DFT results

Compound; Space group; Functional; Result
Co3Mn3V2O16; P1; r2SCAN+U; "3d orbital population per Co atom (occupied states) 7.1; occupied Co 3d band centre relative to the VBM -2.57 eV; 3d orbital population per Mn atom (occupied states) 4.8; occupied Mn 3d band centre relative to the VBM -3.95 eV; 3d orbital population per V atom (occupied states) 2.8; occupied V 3d band centre relative to the VBM -3.88 eV"
francium radium americium oxide (Fr2RaAm2O7); I4/mmm; r2SCAN; Am spin moment magnitude (with SOC) 3.60 μB
Ti6Sn2O; P-3m1; r2SCAN; "shear modulus of elasticity 29.9 GPa; Young modulus 83.3 GPa; lateral contraction ratio ν 0.39; density 6.20 g/cm³; bulk modulus 132 GPa; universal elastic anisotropy index 17"
Bi4GeS7; P-3m1; r2SCAN+rVV10; "shear modulus of elasticity 23.5 GPa; Young modulus 58.4 GPa; lateral contraction ratio ν 0.24; density 6.26 g/cm³; bulk modulus 34.0 GPa; universal elastic anisotropy index 1.6"